Relaxed structures from a DFT study of randomly placed S atoms on Ru sites in Ru (P63/mmc); 3.1 per 100 lattice sites

They can include metastable forms, forms that only their symmetry keeps from distorting, and reference structures, such as a clean host or a free molecule. Many lattices were held, and may come from another functional. Learned potentials proposed many of the starting structures, and made any amorphous part.

A periodic cell (186 Ru and 6 S atoms), relaxed in PBEsol with the lattice free:
192
Lattice="5.3765 -9.3187 -8.4712 10.7575 0.0014 8.4724 -5.3789 -9.3198 8.4709" pbc="T T T"
Ru 5.361 -10.855 -5.317
Ru 4.043 -8.535 -5.294
Ru 6.729 -8.523 -5.319
Ru 5.361 -12.466 -3.182
Ru 2.691 -12.429 -3.19
Ru 3.993 -10.076 -3.176
Ru 9.49 -10.067 -3.198
Ru 2.688 -7.764 -3.188
Ru 5.372 -7.748 -3.202
Ru 8.075 -7.739 -3.173
Ru 4.052 -5.449 -3.181
S 6.699 -10.53 -3.135
Ru 2.696 -15.526 -1.07
Ru 1.348 -13.208 -1.06
Ru 4.046 -13.185 -1.055
Ru 2.689 -10.886 -1.056
Ru 8.09 -10.891 -1.053
Ru 10.764 -10.868 -1.062
Ru 9.463 -8.56 -1.068
Ru 1.369 -8.531 -1.071
Ru 3.985 -8.544 -1.069
Ru 2.74 -6.245 -1.061
Ru 5.38 -6.177 -1.059
Ru 4.075 -3.874 -1.069
Ru 6.725 -13.203 -1.047
Ru 5.363 -10.889 -1.047
Ru 12.083 -8.523 -1.049
S 6.768 -8.115 -1.038
Ru 8.097 -6.15 -1.047
S 0.945 -4.075 -1.035
Ru 1.384 -5.386 1.032
Ru -0.001 -3.097 1.047
Ru 0.001 -17.082 1.059
Ru 2.695 -17.073 1.052
Ru 1.35 -14.751 1.065
Ru 6.728 -14.757 1.058
Ru 4.037 -14.747 1.051
Ru 0.006 -12.433 1.057
Ru 2.694 -12.431 1.061
Ru 5.382 -12.431 1.072
Ru 8.072 -12.429 1.066
Ru 10.758 -12.418 1.069
Ru 1.367 -10.138 1.061
Ru 4.041 -10.099 1.056
Ru 6.729 -10.104 1.067
Ru 9.409 -10.1 1.051
Ru 12.103 -10.094 1.065
Ru 14.781 -10.082 1.065
S 0.006 -8.188 1.122
Ru 5.361 -7.773 1.072
Ru 8.071 -7.768 1.054
Ru 10.76 -7.764 1.065
Ru 13.451 -7.761 1.058
Ru 2.731 -7.743 1.068
Ru 4.039 -5.419 1.058
Ru 6.738 -5.434 1.07
Ru 9.423 -5.425 1.065
Ru 2.705 -3.107 1.079
Ru 5.399 -3.091 1.074
Ru 1.344 -0.767 1.071
S 4.966 -1.691 3.007
Ru 4.017 -17.784 3.181
Ru 0.003 -15.517 3.166
Ru 2.699 -15.532 3.166
Ru 5.386 -15.515 3.175
Ru 8.06 -15.547 3.179
Ru -1.345 -13.203 3.185
Ru 1.351 -13.195 3.174
Ru 4.036 -13.198 3.178
Ru 6.73 -13.197 3.171
Ru 9.418 -13.201 3.182
Ru 12.098 -13.202 3.185
Ru 0.003 -10.875 3.194
Ru 2.699 -10.874 3.184
Ru 5.38 -10.868 3.177
Ru 8.073 -10.866 3.18
Ru 10.758 -10.867 3.174
Ru 13.441 -10.874 3.176
Ru 6.727 -8.551 3.153
Ru -1.349 -8.536 3.17
Ru 1.351 -8.534 3.18
Ru 4.038 -8.549 3.178
Ru 9.418 -8.546 3.171
Ru 12.1 -8.54 3.174
Ru 0.005 -6.199 3.188
Ru 2.681 -6.204 3.171
Ru 5.38 -6.211 3.183
Ru 8.071 -6.201 3.194
Ru 10.767 -6.218 3.173
Ru 13.452 -6.208 3.179
Ru -1.349 -3.883 3.176
Ru 1.343 -3.883 3.152
Ru 4.033 -3.91 3.185
Ru 6.791 -3.94 3.195
Ru 9.447 -3.886 3.169
Ru 2.618 -1.528 3.214
S 7.755 -2.804 5.141
Ru 5.391 -17.062 5.29
Ru 8.081 -17.077 5.309
Ru 4.03 -14.756 5.292
Ru 12.109 -14.753 5.296
Ru 1.353 -14.748 5.273
Ru 6.731 -14.742 5.295
Ru 9.413 -14.746 5.295
Ru -2.691 -12.418 5.294
Ru 0.012 -12.412 5.292
Ru 2.696 -12.417 5.31
Ru 5.382 -12.42 5.295
Ru 8.075 -12.427 5.294
Ru 10.758 -12.426 5.298
Ru -1.33 -10.097 5.292
Ru 1.35 -10.093 5.298
Ru 4.043 -10.099 5.288
Ru 6.722 -10.099 5.289
Ru 9.418 -10.098 5.289
Ru 12.124 -10.098 5.291
Ru -2.687 -7.754 5.287
Ru 0.001 -7.765 5.283
Ru 2.692 -7.769 5.298
Ru 5.389 -7.752 5.292
Ru 8.076 -7.784 5.291
Ru 10.746 -7.756 5.313
Ru 6.717 -5.51 5.304
Ru 9.436 -5.469 5.297
Ru -1.349 -5.442 5.292
Ru 1.344 -5.447 5.294
Ru 4.039 -5.441 5.304
Ru 12.114 -5.437 5.286
Ru 2.716 -3.151 5.306
Ru 5.369 -3.103 5.322
Ru 10.815 -3.105 5.334
Ru 6.694 -0.704 5.331
Ru 9.426 -17.866 7.425
Ru 5.384 -15.525 7.416
Ru 8.075 -15.522 7.411
Ru 10.759 -15.525 7.411
Ru 1.329 -13.187 7.415
Ru 4.045 -13.188 7.41
Ru 6.729 -13.199 7.421
Ru 9.416 -13.204 7.408
Ru 0.009 -10.861 7.428
Ru 2.699 -10.866 7.425
Ru 5.384 -10.874 7.42
Ru 8.073 -10.875 7.412
Ru 10.759 -10.873 7.4
Ru -2.669 -10.85 7.414
Ru -1.351 -8.552 7.406
Ru 6.72 -8.553 7.403
Ru -4.024 -8.534 7.417
Ru 1.348 -8.533 7.408
Ru 4.042 -8.54 7.417
Ru 9.414 -8.544 7.414
Ru 10.741 -6.25 7.425
Ru 0.003 -6.218 7.414
Ru 2.689 -6.216 7.408
Ru 5.371 -6.222 7.421
Ru 8.078 -6.212 7.415
Ru 4.024 -3.869 7.427
Ru 6.724 -3.899 7.426
Ru 9.345 -3.889 7.402
Ru 8.08 -1.557 7.428
Ru 10.747 -1.488 7.419
Ru 9.413 -14.753 9.533
Ru 6.729 -14.748 9.53
Ru 5.387 -12.422 9.531
Ru 8.071 -12.426 9.531
Ru -1.356 -10.076 9.538
Ru 1.362 -10.082 9.526
Ru 4.046 -10.088 9.521
Ru 6.733 -10.102 9.545
Ru 9.398 -10.141 9.526
Ru 0.012 -7.759 9.52
Ru 2.702 -7.758 9.522
Ru 5.404 -7.77 9.534
Ru 8.016 -7.746 9.528
Ru 4.034 -5.436 9.537
Ru 6.718 -5.43 9.531
Ru 9.399 -5.406 9.531
Ru 8.071 -3.126 9.511
Ru 2.703 -12.416 9.553
Ru 2.737 -10.853 11.647
Ru 1.368 -8.508 11.644
Ru 4.042 -8.534 11.645
Ru 6.728 -8.543 11.648
Ru 8.076 -6.207 11.634
Ru 6.74 -13.198 11.673
Ru 5.365 -10.881 11.658
Ru 8.073 -10.879 11.657
Ru 5.386 -6.21 11.657
Ru 4.079 -10.055 13.771
Ru 6.739 -10.098 13.775
Ru 5.377 -7.777 13.761

A periodic cell (186 Ru and 6 S atoms), relaxed in PBEsol with the lattice free:
192
Lattice="-8.0639 9.3048 -4.2559 -2.6837 4.6374 12.7269 10.7566 9.3058 -0.0067" pbc="T T T"
Ru -6.73 8.528 -3.195
Ru -5.374 10.857 -3.198
Ru -2.693 10.864 -3.199
Ru -4.023 13.152 -3.189
Ru -1.343 13.191 -3.189
Ru -0.014 15.504 -3.198
Ru 2.689 15.514 -3.203
Ru 1.348 17.833 -3.205
S 2.293 7.691 -1.168
Ru -4.038 5.441 -1.064
Ru -1.363 5.422 -1.072
Ru 1.337 5.438 -1.076
Ru -0.068 7.74 -1.062
Ru -5.382 7.752 -1.073
Ru -2.695 7.756 -1.093
Ru -6.721 10.095 -1.092
Ru -4.035 10.089 -1.083
Ru -1.347 10.077 -1.073
Ru 1.343 10.131 -1.078
Ru 4.043 10.093 -1.074
Ru 6.728 10.085 -1.054
Ru -5.374 12.402 -1.073
Ru -2.68 12.403 -1.066
Ru 0.005 12.387 -1.07
Ru 2.685 12.409 -1.08
Ru 5.373 12.38 -1.054
Ru 8.075 12.403 -1.093
Ru -1.334 14.738 -1.071
Ru 1.35 14.728 -1.089
Ru 4.035 14.749 -1.077
Ru 2.683 17.044 -1.101
Ru -0.012 17.09 -1.112
Ru 0.001 1.568 1.047
Ru 5.427 6.215 1.033
Ru -6.788 8.546 1.006
Ru -4.004 8.547 1.022
Ru 1.331 8.548 1.041
Ru 4.039 8.517 1.035
Ru 2.697 10.84 1.047
Ru -8.062 10.856 1.043
Ru -2.69 10.857 1.049
Ru 4.017 13.192 1.029
Ru 6.738 13.192 1.023
Ru -2.678 15.491 1.049
Ru 0.017 15.48 1.032
Ru 2.688 15.499 1.045
Ru 1.376 17.851 1.029
Ru -1.343 3.88 1.05
Ru 1.336 3.852 1.055
Ru -2.674 6.199 1.062
Ru -0.051 6.21 1.051
Ru -1.359 8.534 1.051
Ru 6.731 8.544 1.069
Ru 0.012 10.838 1.054
Ru 5.367 10.821 1.054
Ru -5.372 10.856 1.051
Ru 8.062 10.857 1.06
Ru -6.718 13.175 1.054
Ru -4.023 13.174 1.066
Ru -1.338 13.174 1.052
Ru 1.338 13.192 1.051
Ru 5.377 15.512 1.068
S 2.758 5.93 1.373
S -1.346 17.54 1.393
S -5.401 8.019 2.812
S 5.399 12.735 2.905
Ru 5.372 7.765 3.132
Ru -0.02 3.097 3.177
Ru -4.003 5.428 3.199
Ru -1.334 5.419 3.192
Ru 1.328 5.417 3.189
Ru 4.075 5.402 3.216
Ru -2.646 7.733 3.193
Ru -0.017 7.752 3.169
Ru 2.694 7.767 3.167
Ru 4.01 10.036 3.175
Ru -6.722 10.089 3.18
Ru -4.019 10.09 3.183
Ru -1.347 10.07 3.174
Ru 1.344 10.072 3.171
Ru 6.736 10.054 3.179
Ru 9.411 10.079 3.169
Ru -8.051 12.387 3.175
Ru -5.376 12.397 3.172
Ru -2.689 12.385 3.176
Ru 0.027 12.395 3.176
Ru 2.653 12.392 3.172
Ru 8.106 12.419 3.166
Ru -4.022 14.722 3.178
Ru -1.339 14.716 3.185
Ru 1.35 14.713 3.184
Ru 4.008 14.715 3.204
Ru -2.714 17.027 3.204
Ru 0.068 17.033 3.198
Ru 2.672 17.025 3.179
Ru 1.357 19.376 3.159
Ru -1.349 3.854 5.319
Ru -2.688 6.201 5.305
Ru 0.001 6.2 5.313
Ru 2.69 6.203 5.295
Ru -4.034 8.498 5.329
Ru -1.336 8.521 5.302
Ru 1.364 8.513 5.298
Ru 3.993 8.517 5.291
Ru -8.062 10.848 5.294
Ru -5.374 10.833 5.299
Ru -2.683 10.843 5.305
Ru 0.005 10.841 5.3
Ru 2.696 10.844 5.281
Ru 5.365 10.859 5.279
Ru 8.092 10.887 5.282
Ru 4.055 13.12 5.318
Ru -9.399 13.168 5.293
Ru -6.716 13.173 5.292
Ru -4.034 13.167 5.294
Ru -1.337 13.167 5.29
Ru 1.346 13.166 5.32
Ru 6.732 13.155 5.327
Ru -5.368 15.492 5.287
Ru -2.682 15.485 5.312
Ru 0.005 15.488 5.31
Ru 2.701 15.499 5.296
Ru 5.387 15.497 5.321
Ru -4.039 17.841 5.301
Ru -1.331 17.819 5.287
Ru 1.362 17.832 5.305
Ru 4.053 17.809 5.32
Ru 0.012 20.142 5.27
Ru -1.336 5.418 7.426
Ru 1.347 5.422 7.428
Ru -5.372 7.737 7.408
Ru -2.682 7.744 7.423
Ru 0.004 7.744 7.431
Ru 2.694 7.74 7.424
Ru -6.72 10.069 7.417
Ru -4.032 10.067 7.42
Ru -1.345 10.068 7.405
Ru 1.347 10.073 7.422
Ru 4.049 10.066 7.399
Ru 6.728 10.067 7.402
Ru -8.058 12.397 7.418
Ru -5.379 12.397 7.415
Ru -2.694 12.39 7.404
Ru -0.009 12.383 7.397
Ru 2.691 12.386 7.414
Ru 5.398 12.381 7.395
Ru 8.075 12.399 7.422
Ru -6.714 14.72 7.411
Ru -4.032 14.72 7.409
Ru -1.339 14.711 7.418
Ru 1.35 14.712 7.418
Ru 4.047 14.718 7.405
Ru 6.736 14.722 7.423
Ru -2.68 17.042 7.407
Ru -5.387 17.068 7.407
Ru 0.01 17.05 7.404
Ru 2.705 17.055 7.417
Ru -1.331 19.376 7.413
Ru 1.349 19.376 7.408
Ru 0.014 21.696 7.399
Ru -2.677 6.192 9.537
Ru 0.004 6.188 9.549
Ru -4.032 8.516 9.543
Ru -1.33 8.54 9.535
Ru 1.344 8.511 9.535
Ru -8.062 10.843 9.536
Ru -5.386 10.839 9.525
Ru -2.684 10.841 9.528
Ru 0.007 10.833 9.526
Ru 2.706 10.79 9.535
Ru 5.388 10.839 9.524
Ru -6.719 13.17 9.531
Ru -4.021 13.171 9.524
Ru -1.381 13.176 9.528
Ru 4.095 13.171 9.537
Ru 6.739 13.166 9.543
S 1.747 13.381 9.493
Ru -2.692 15.493 9.526
Ru -0.029 15.527 9.532
Ru 2.735 15.533 9.52
Ru 5.397 15.498 9.53
Ru -1.324 17.801 9.524
Ru 1.349 17.817 9.533
Ru 4.044 17.831 9.537
Ru 1.373 10.06 11.635
Ru 5.372 12.392 11.647
Ru -1.341 5.416 11.665
Ru -2.678 7.749 11.652
Ru 0.004 7.757 11.662
Ru 4.061 10.064 11.665
Ru 2.723 12.385 11.663
Ru 6.734 14.723 11.672

A periodic cell (186 Ru and 6 S atoms), relaxed in PBEsol with the lattice free:
192
Lattice="1.3451 -2.3259 12.7089 -12.1114 -6.9938 -0.0023 6.7183 -11.64 -4.2375" pbc="T T T"
Ru -5.397 -17.08 -3.205
Ru -2.706 -17.086 -3.186
Ru -4.046 -14.757 -3.189
Ru -1.362 -14.755 -3.192
Ru 1.342 -14.78 -3.16
Ru -0.011 -12.425 -3.189
Ru 2.679 -12.438 -3.157
Ru 5.377 -12.419 -3.186
Ru 4.029 -10.088 -3.181
Ru -4.047 -17.866 -1.076
Ru -0.026 -15.573 -1.085
Ru -5.383 -15.509 -1.068
Ru -2.712 -15.528 -1.08
Ru -6.738 -13.2 -1.068
Ru -4.046 -13.202 -1.071
Ru -1.346 -13.205 -1.067
S 4.096 -12.691 -1.148
Ru -8.085 -10.878 -1.065
Ru -5.395 -10.88 -1.074
Ru -2.712 -10.864 -1.07
Ru -0.017 -10.872 -1.071
Ru 2.655 -10.814 -1.103
Ru 5.408 -10.791 -1.067
Ru -6.74 -8.551 -1.075
Ru -4.052 -8.559 -1.076
Ru -1.371 -8.543 -1.062
Ru 1.349 -8.533 -1.074
Ru 4.037 -8.537 -1.098
Ru -2.708 -6.231 -1.053
Ru -0.005 -6.213 -1.072
Ru 2.683 -6.207 -1.067
Ru 1.338 -3.883 -1.055
Ru 1.244 -13.241 -1.049
Ru -5.351 -17.074 1.038
Ru 5.413 -12.491 1.045
Ru 2.756 -12.391 1.024
Ru -9.431 -10.099 1.046
Ru -6.74 -10.1 1.036
Ru -4.059 -10.13 1.047
Ru 1.31 -10.083 1.049
Ru -8.063 -7.778 1.047
Ru -6.748 -5.445 1.045
Ru -1.324 -5.408 1.048
Ru -2.701 -3.126 1.05
Ru -2.73 -17.086 1.052
Ru -4.017 -14.753 1.053
Ru -1.373 -14.763 1.053
Ru -6.705 -14.737 1.05
S 1.775 -14.445 1.052
Ru -8.084 -12.435 1.051
Ru -5.401 -12.43 1.051
Ru -2.705 -12.429 1.053
Ru -0.079 -12.371 1.056
Ru -1.333 -10.152 1.065
Ru -10.764 -7.778 1.053
Ru -5.415 -7.772 1.052
Ru 0.035 -7.754 1.055
Ru 2.676 -7.741 1.055
S -2.327 -7.555 1.075
Ru -4.084 -5.414 1.057
Ru 1.35 -5.437 1.059
Ru -0.009 -3.114 1.059
S 3.796 -9.88 1.414
Ru 1.334 -13.209 3.145
S -4.409 -8.796 3.139
Ru -4.063 -17.872 3.178
Ru -1.363 -17.858 3.168
Ru -5.384 -15.526 3.163
Ru -2.704 -15.529 3.175
Ru -0.021 -15.539 3.186
Ru 2.654 -15.537 3.161
Ru -6.747 -13.211 3.18
Ru -4.048 -13.206 3.18
Ru -1.371 -13.199 3.176
Ru 4.032 -13.203 3.159
Ru 6.715 -13.188 3.155
Ru -8.089 -10.887 3.171
Ru -5.424 -10.915 3.177
Ru -2.667 -10.895 3.179
Ru -0.013 -10.866 3.189
Ru 2.651 -10.883 3.197
Ru 5.37 -10.878 3.152
Ru -9.443 -8.551 3.172
Ru -6.778 -8.56 3.175
Ru -1.328 -8.549 3.197
Ru 1.314 -8.535 3.195
Ru 4.03 -8.488 3.22
Ru -8.081 -6.226 3.183
Ru -2.692 -6.214 3.172
Ru -0.015 -6.2 3.195
Ru 2.686 -6.21 3.184
Ru -5.408 -6.148 3.17
Ru -4.078 -3.922 3.192
Ru -1.338 -3.934 3.181
Ru 1.343 -3.882 3.183
Ru 0.054 -1.583 3.161
S -3.677 -19.219 5.297
Ru -5.45 -17.05 5.284
Ru -0.004 -17.076 5.292
Ru -2.684 -17.047 5.294
Ru -6.716 -14.77 5.311
Ru -4.049 -14.76 5.295
Ru 1.327 -14.752 5.262
Ru 4.017 -14.757 5.289
Ru -1.348 -14.749 5.296
Ru -8.086 -12.431 5.298
Ru -5.396 -12.429 5.298
Ru -2.698 -12.429 5.294
Ru -0.009 -12.426 5.293
Ru 2.707 -12.433 5.295
Ru 5.334 -12.427 5.291
Ru -9.425 -10.107 5.298
Ru -6.742 -10.106 5.3
Ru -4.038 -10.093 5.291
Ru -1.356 -10.096 5.306
Ru 1.329 -10.094 5.314
Ru 4.017 -10.096 5.287
Ru -10.762 -7.778 5.31
Ru -8.073 -7.758 5.296
Ru -5.375 -7.778 5.286
Ru 0.006 -7.769 5.315
Ru 2.675 -7.762 5.314
Ru -2.694 -7.744 5.32
Ru -6.749 -5.455 5.302
Ru -4.026 -5.519 5.304
Ru -1.342 -5.448 5.307
Ru 1.345 -5.44 5.303
Ru -2.632 -3.14 5.317
Ru -0.001 -3.097 5.287
Ru -4.064 -17.866 7.41
Ru -1.357 -17.859 7.417
Ru -5.39 -15.528 7.413
Ru -2.698 -15.521 7.415
Ru -0.005 -15.526 7.416
Ru 2.674 -15.531 7.413
Ru -6.737 -13.203 7.415
Ru -4.045 -13.204 7.408
Ru -1.353 -13.201 7.408
Ru 1.336 -13.205 7.4
Ru 4.022 -13.206 7.403
Ru 6.705 -13.197 7.421
Ru -8.074 -10.878 7.408
Ru -5.387 -10.873 7.41
Ru -2.698 -10.875 7.407
Ru -0.013 -10.872 7.419
Ru 2.681 -10.871 7.424
Ru 5.369 -10.884 7.407
Ru -9.428 -8.555 7.414
Ru -1.353 -8.551 7.422
Ru -6.721 -8.55 7.407
Ru -4.035 -8.542 7.407
Ru 1.338 -8.549 7.433
Ru 4.03 -8.537 7.415
Ru -5.395 -6.22 7.401
Ru -2.689 -6.22 7.422
Ru -0.005 -6.218 7.406
Ru 2.685 -6.21 7.415
Ru -1.346 -3.89 7.433
Ru 1.332 -3.885 7.413
Ru -5.397 -17.082 9.523
Ru -6.74 -14.756 9.529
Ru -4.046 -14.757 9.519
Ru -1.356 -14.75 9.531
Ru -8.092 -12.413 9.529
Ru -5.387 -12.43 9.534
Ru -2.702 -12.426 9.527
Ru -0.012 -12.426 9.532
Ru 2.672 -12.419 9.518
Ru -9.426 -10.159 9.528
Ru -6.736 -10.099 9.514
Ru -4.04 -10.096 9.524
Ru -1.361 -10.1 9.542
Ru 1.334 -10.097 9.53
Ru 4.027 -10.086 9.514
Ru -8.029 -7.768 9.528
Ru -5.378 -7.767 9.525
Ru -2.702 -7.768 9.535
Ru -0.014 -7.768 9.538
Ru 2.682 -7.761 9.531
Ru -4.04 -5.441 9.53
Ru -1.339 -5.42 9.537
Ru 1.334 -5.444 9.535
Ru -0.024 -3.13 9.526
Ru -8.077 -10.875 11.643
Ru -9.431 -8.553 11.643
Ru -6.728 -8.552 11.641
Ru -5.38 -6.215 11.642
Ru -0.001 -6.205 11.649
Ru 1.338 -3.884 11.64
Ru -4.045 -8.549 11.651
Ru -2.697 -6.21 11.653
Ru -1.357 -3.892 11.684
